LaAlSeS in Pm (-1.6% biaxial strain in the (001) plane) was studied in DFT-HSE06, where its lowest zone-center optical phonon frequency (negative if imaginary) equals 123.0 cm-1.
ordered Cd0.4Mg0.4Zn0.2Se in R3m, #160 was studied in DFT-PBEsol, where its lowest zone-center optical phonon frequency (negative if imaginary) equals 26.26 cm-1.
Al3NP2 in Imm2, #44 (under 15 GPa) was studied in DFT-PBEsol, where its lowest zone-center optical phonon frequency (negative if imaginary) equals 108.5 cm-1.
Within optB88-vdW, PtS2Cl6 in P-1, #2 (under 8 GPa) is found to have a lowest zone-center optical phonon frequency (negative if imaginary) of 73.15 cm-1.
WMo3Se4Te4 in P3m1 (+2.25% shear strain between [1-100] and [11-20]) was studied in r²SCAN+D3(BJ), where its lowest zone-center optical phonon frequency (negative if imaginary) equals 15.98 cm-1.
Ti2AuNi3Al2 in P-4m2, #115 was studied in DFT-HSE06, where its lowest zone-center optical phonon frequency (negative if imaginary) equals -59.09 cm-1.
ordered HgS0.2Se0.2Te0.6 in R3m, #160 was studied in DFT-PBEsol, where its lowest zone-center optical phonon frequency (negative if imaginary) equals 14.42 cm-1.
ordered Mg0.5Hg0.5Te in I-42d, #122 (under 1 GPa) was studied in DFT-PBEsol, where its lowest zone-center optical phonon frequency (negative if imaginary) equals 22.55 cm-1.
HfS in P6_3/mmc, #194 (fixed TiS cell) was studied in DFT-PBEsol, where its lowest zone-center optical phonon frequency (negative if imaginary) equals 168.5 cm-1.
InPS3 in Cmc21 was studied in HSE06+D3(BJ), where its lowest zone-center optical phonon frequency (negative if imaginary) equals -164.4 cm-1.
ordered LiHgTe0.5Se0.5 in C2/m, #12 was studied in PET-MAD-S 1.6 (machine-learned potential), where its lowest zone-center optical phonon frequency (negative if imaginary) equals 23.65 cm-1.
Within DFT-PBEsol, Hf5TiS6 in P-62m, #189 (+1% (0001) biaxial strain) is found to have a lowest zone-center optical phonon frequency (negative if imaginary) of 126.9 cm-1.
Within DFT-PBEsol, NaBaAgPbSe4 in I-4 is found to have a lowest zone-center optical phonon frequency (negative if imaginary) of 37.08 cm-1.
Within DFT-PBEsol, β-ZrSi (+1% (010) biaxial strain) is found to have a lowest zone-center optical phonon frequency (negative if imaginary) of 155.6 cm-1.
Within DFT-PBEsol, A15 V3Ga in Pm-3n (+3% biaxial strain in the (001) plane) is found to have a lowest zone-center optical phonon frequency (negative if imaginary) of 94.47 cm-1.
Within r²SCAN+D3(BJ), TeOF2 in P1 is found to have a lowest zone-center optical phonon frequency (negative if imaginary) of 127.7 cm-1.